Computed values

With r2SCAN, we obtain for tantalum (Ta) (Im-3m) (under a constant hydrostatic pressure of 8 GPa, in shear on (112) along [-1-11], other stresses relaxed, stress and strain counted from the hydrostatic state) a length of the most stretched Ta–Ta bond at 0% shear strain of 3.262 Å, a length of the most stretched Ta–Ta bond at 1.4% shear strain of 3.286 Å, a length of the most stretched Ta–Ta bond at 3.5% shear strain of 3.323 Å, a length of the most stretched Ta–Ta bond at 7% shear strain of 3.382 Å, a length of the most stretched Ta–Ta bond at 10.5% shear strain of 3.443 Å and a length of the most stretched Ta–Ta bond at 14% shear strain of 3.496 Å.